{"formula": "K3SbO4", "sg": "P-43n", "xc": "vdW-DF3-opt2", "average electron effective mass [m_0]": 0.47}
{"formula": "IrSeF", "sg": "P3m1", "xc": "rev-vdW-DF2", "lowest ω_opt(Γ) (< 0 if imaginary) [cm-1]": 185.2}
{"formula": "bromine", "sg": "Cmce", "xc": "MVS", "calculated min. direct gap [eV]": 1.608}
{"formula": "ScTaZr6", "sg": "P-6m2", "xc": "LDA", "density of states within about 0.2 eV of the Fermi energy [states/eV per atom]": 1.097}
{"formula": "PbHg3CdSe5", "sg": "Imm2", "xc": "PET-MAD-S 1.6 (machine-learned potential)", "V/N [Å³ per atom]": 31.4}
{"formula": "PtPdIr2Ca4N4", "sg": "Fmmm", "xc": "PBEsol", "formation energy from the elements [eV atom⁻¹]": -0.70}
{"formula": "Ba5BiSbO2", "sg": "Cm", "xc": "HSE06", "formation energy from the elements [eV atom⁻¹]": -1.78}
{"formula": "Sc2Bi2BaO7", "sg": "R32", "xc": "SevenNet-l3i5 (machine-learned potential)", "formation energy from the elements [eV atom⁻¹]": -2.33}
{"formula": "IrCs4S4", "sg": "C2/m", "xc": "revPBE0", "remark": "not the ground state", "calculated band gap [eV]": 1.67}
{"formula": "MoTiGe2Si2", "sg": "F222", "xc": "r2SCAN", "K_0 [GPa]": 154}
{"formula": "Zn2CaCs2S4", "sg": "C2/m", "case": "+2% strain applied along the [010] axis", "xc": "LDA", "calculated band gap [eV]": 2.23}
{"formula": "PdIr3Ge2", "sg": "P-6m2", "xc": "PET-OMat-S (machine-learned potential)", "formation energy from the elements [eV atom⁻¹]": -0.05}
{"formula": "GaAuNb", "sg": "P6_3/mmc", "xc": "SCAN", "V/N [Å³ per atom]": 16.4}
{"formula": "C10H7P3", "sg": "P-1", "xc": "rVV10", "remark": "without LO-TO splitting", "ω_max(Γ) [cm-1]": 3099}
{"formula": "Co2S", "sg": "Cmcm", "xc": "r2SCAN+D3(BJ)", "V/N [Å³ per atom]": 13.5}
{"formula": "AlPd3CoNi", "sg": "P-6m2", "xc": "PET-OMat-S (machine-learned potential)", "K_0 [GPa]": 158}
{"formula": "Sn4Mg2Se5Te", "sg": "P3m1", "xc": "HSE06", "remark": "doubtful: it includes the strain energy of another functional's geometry", "formation energy from the elements [eV atom⁻¹]": -0.64}
{"formula": "Hf6Sc2AsP3", "sg": "Amm2", "xc": "PET-OMAD-S (machine-learned potential)", "remark": "without LO-TO splitting", "ω_max(Γ) [cm-1]": 328}
{"formula": "MnFe2Pt2Ni5", "sg": "P4mm", "xc": "PBEsol", "calculated band gap [eV]": 0.00}
{"formula": "Nb3TaCs4N8", "sg": "P-4", "xc": "r2SCAN", "calculated density [g cm⁻³]": 5.379, "average nearest-neighbor distance [Å]": 2.291, "unit cell dimension a [Å]": 6.211, "unit-cell parameter c [Å]": 8.830, "mean Cs-site bond distance (CN = 4) [Å]": 3.368}
{"formula": "Sn2Co3Sb", "sg": "P4/mmm", "xc": "r2SCAN", "magnetization M [Bohr magnetons per atom]": 0.58}
{"formula": "C4H6O2", "sg": "Fdd2", "case": "4 GPa", "xc": "optPBE-vdW", "calculated band gap [eV]": 4.76}
{"formula": "Ti2CrIr2CuGa2", "sg": "P-4m2", "case": "P-4m2 order with 67% unlike pairs", "xc": "BEEF-vdW", "remark": "doubtful: it includes the strain energy of another functional's geometry", "relative energy vs. the P-4m2 ordering with 100% heteroatomic pairs [meV/atom]": 63.01}
{"formula": "CaNa2Br4", "sg": "I4/mmm", "xc": "PBEsol", "average electron effective mass [m_0]": 0.39}